DFT-PBEsol run on Al4AsSb3 (P-43m) finished: harmonic mean of the directional hole effective masses = 0.176 m_0, VRH shear modulus G = 31.11 GPa, VRH Young's modulus = 79.07 GPa, elastic stiffness coefficient c11 = 86.35 GPa, elastic stiffness coefficient c12 = 43.13 GPa, elastic stiffness coefficient c44 = 39.71 GPa
DFT-PBEsol run on K2O6BrCl (R3m) finished: ε(0) = 6.5
DFT-PBE run on hexagonal tungsten monocarbide (P-6m2), substitutional O impurity at the C site (OC), under +0.5% of biaxial strain in the (0001) plane, 1 in 18 finished: energy of substitution = -1.46 eV
vdW-DF run on cobalt metal, film, in (111) orientation,, about 10 Å thick, with Pd for the outermost Co finished: E_vac − EF = 5.00 eV
DFT (r2SCAN) run on LaPt3Ga2 intermetallic (P6/mmm), substitutional Al impurity at the Ga site (AlGa), 16.7% Al (remark: doubtful) finished: mean density of states in a window of roughly ±0.4 eV centred on EF = 0.365 states/eV per atom
DFT-PBE run on zinc monoselenide (I-4m2), substitutional P impurity at the Se site (PSe), under -1% of biaxial strain in the (001) plane, 1 in 16 finished: unit-cell parameter a = 4.012 angstrom, lattice parameter c = 5.750 angstrom, average of the 4 shortest interatomic distances from the doping site = 2.322 angstrom, ΔV_atom/V_atom = -0.643 %
DFT-PBE run on AlBP2 (Cm), (010) surface, 5.0 Å film finished: density of states at the Fermi level = 0.246 states/eV per atom
r²SCAN+D3(BJ) run on Hf2SSe2Te (P3m1) (remark: doubtful) finished: mean density of states in a window of roughly ±0.4 eV centred on EF = 0.116 states/eV per atom
PBE+D3(BJ) run on magnesium lead iodide (MgPb3I8) (P2/m), atomically thin sheet, 2 layers finished: effective mass of electrons = 0.28 m_0
DFT-PBE run on hexagonal-diamond Ge (P63/mmc), (0001) surface, 6.7 Å film, hydrogen-capped finished: ionization potential (IP) = 4.56 eV
PBE+D3(BJ) run on In2Ga2SSe3 (P3m1) finished: E_f = -0.52 eV per atom
DFT-PBE run on elemental iron, film, in (110) orientation,, about 11 Å thick (remark: doubtful) finished: E_vac − EF = 4.44 eV
DFT (r2SCAN) run on In2GaAl2P5 (Cm), (010) surface, 7.9 Å film (remark: doubtful: it includes the strain energy of another functional's geometry) finished: surface energy = 0.84 J m-2
r²SCAN+D3(BJ) run on HfTaSSe3 (Cm) finished: mean density of states in a window of roughly ±0.2 eV centred on EF = 0.324 states/eV per atom
DFT-PBEsol run on lithium niobium osmium oxide (Li2NbOsO6) (R-3) finished: mean density of states in a window of roughly ±0.4 eV centred on EF = 0.390 states/eV per atom, spin polarisation near the Fermi level = 22.48 %
vdW-DF-C09 run on titanium tungsten oxide (TiWO5) (Pmn21), (100) facet, 5.7 Å film finished: ionization potential (IP) = 6.92 eV
PBE+D3(BJ) run on In2SeS (R3m) finished: lowest zone-center optical phonon frequency (negative if imaginary) = 41.99 1/cm
SCAN run on RuAl2 (I4/mmm), (110) surface, 4.4 Å film (remark: doubtful: it includes the strain energy of another functional's geometry) finished: surface energy = 2.11 J m-2
rev-vdW-DF2 run on AlSb2BiTe5 (P3m1), neutral Sb-on-Te antisite (site 4 of 5), 36-atom cell finished: mean outward displacement of first-shell atoms from the defect site = -0.060 angstrom, largest displacement magnitude among host-lattice atoms = 0.089 angstrom
DFT (r2SCAN) run on Ba3Zr2O7 (I4/mmm), P substituting for O (site 3 of 3), 1 in 14 (remark: doubtful) finished: net μ_spin per cell = 0.335 Bohr magnetons, maximum spin magnetic moment on a single atom = 0.126 Bohr magnetons
DFT-PBEsol run on titanium molybdenum nitride (Ti4MoN5) (C2/m), (100) facet, 12.9 Å film finished: average nearest-neighbour interatomic distance = 2.014 angstrom, film thickness t from the outermost nuclear positions = 11.73 angstrom, smallest interatomic separation = 1.884 angstrom
vdW-DF-cx run on Hf2Se3S, atomically thin sheet finished: conduction band minimum below the vacuum level = 5.14 eV
hybrid DFT (HSE06) run on trigermanium tetranitride (I-43d) finished: computed widest band gap in the vicinity of the Fermi level = 3.291 eV, computed HOMO-LUMO energy gap ΔEHL = 3.291 eV
mBJ run on B4 magnesium monoxide, neutral interstitial Cu atom (Cu_i), 36-atom cell finished: computed widest band gap in the vicinity of the Fermi level = 2.481 eV, computed HOMO-LUMO energy gap ΔEHL = 0.000 eV [experimental value: undoped MgO (rock-salt, Fm-3m): band gap 7.8 eV (approximate)]